amorphous carbon-doped silicon oxide (SiCOH) with a methyl/Si molar ratio of one third (represented by Si30C10O55H30), reaction Si-CH3 + HCl → Si-Cl + CH4 of one molecule with one Si-CH3 bond, at a typical Si–C linkage of 1.83 Å, target Si bonded to 3 O and 1 C, leaving C to 3 H and 1 Si, with Si–C–X angles of 109°, 111° and 112° / r2SCAN on r2SCAN+rVV10 geometries (remark: barely checked against measurements; the glass is a bond-switching model; probably about 0.2 eV too low, to judge by coupled cluster on molecules) / transition-state energy (relative to the free gas and the empty glass): 1.97 eV / activation barrier (from the molecule's lowest state beside the bond): 1.97 eV
wurtzite GaN with Ca on 12.5% of the cation sites and compensating vacancies on 4.17% of the N sites, unstressed, disorder represented by a single Ga42Ca6N46 quasirandom cell / GGA-PBEsol (remark: not checked against measurements) / lattice constant a: 3.256 Å / lattice constant c: 5.218 Å
amorphous InGaZnO_x (In/Ga/Zn molar ratio 10/1/1), O atom (bonded to 3 In; 2.94 Å from the defect) at interstitial H (charge +1; as a hydroxyl; nearest metals Zn at 2.2 Å, In at 2.5 Å, In at 2.6 Å, In at 2.7 Å and In at 2.9 Å) / r²SCAN (remark: not checked against measurements; a learned potential made the glass; without the cell's charged background, about 0.2 eV higher per unit of positive charge; with the core hole its sign may differ) / initial-state O 1s binding-energy shift (relative to its element's mean in the defect-free film): -0.38 eV / initial-state O 1s binding-energy shift (relative to the same atom without the defect): -0.11 eV
bimolecular gas-phase addition step CH3OH + CrO2Cl2 → CrO(CH3O)(OH)Cl2 / transition-state theory with Eckart tunneling on ωB97M-V//ωB97X-D3(BJ) (remark: not checked against measurements; may be far slower at low pressure) / log10 of the reaction probability per collision (100 °C, high-pressure limit): -24.2 / log10 of the reaction probability per collision (200 °C, high-pressure limit): -20.3 / log10 of the reaction probability per collision (300 °C, high-pressure limit): -17.7 / log10 of the reaction probability per collision (400 °C, high-pressure limit): -15.8
amorphous SiCN:H dielectric whose H atomic fraction is 21% (represented by Si46N32C26H28), one NO molecule, bottleneck in one cell, ring of 11 Si + 7 C + 4 N, center 1.89 Å from the closest atom of the pristine glass, closest contact d(O–H) = 2.05 Å / PBE0-D3(BJ) on r2SCAN+rVV10 geometries (remark: not checked against measurements; the glass is a bond-switching model; the search can miss sites where the gas takes an electron or reacts; for the intact gas, which may also react with the glass) / barrier to permeation (highest point of the easiest path through the glass, relative to the free gas): 0.40 eV / barrier to diffusion (highest point of the easiest path through the glass, relative to the lowest site): 0.65 eV
amorphous InGaZnO4 quenched at 270 K/ps, Ga atom (neighbours O at 1.83, 1.86, 1.89 and 1.91 Å; nearest metal Ga at 2.84 Å), undefected host, quenched structure no. 7 / LAK ΔSCF on r2SCAN geometries (remark: not checked against measurements; a learned potential made the glass) / core-level Ga 2p binding-energy shift (relative to its element's mean in the defect-free film): 0.61 eV
an isolated pair of neutral P and Xe atoms, lowest electronic state found, head-on collision, by centre-of-mass energy / scalar-relativistic Hartree-Fock (remark: not checked against measurements) / distance of closest approach (at 1 eV): 2.868 Å / distance of closest approach (at 3 eV): 2.377 Å / distance of closest approach (at 10 eV): 1.801 Å / distance of closest approach (at 30 eV): 1.479 Å / distance of closest approach (at 100 eV): 1.138 Å / distance of closest approach (at 300 eV): 0.835 Å
(Sc, Ta):Hf0.5Zr0.5O2, antipolar orthorhombic Pbca, Sc/(all cations) = 3.12%, Ta/(all cations) = 3.12%, unstressed, disorder represented by a single Hf15Zr15ScTaO64 quasirandom cell / r2SCAN+rVV10 / effective coordination number of Ta: 6.7 / mean bond length of Ta: 2.051 Å / effective coordination number of O: 3.4 / mean bond length of O: 2.135 Å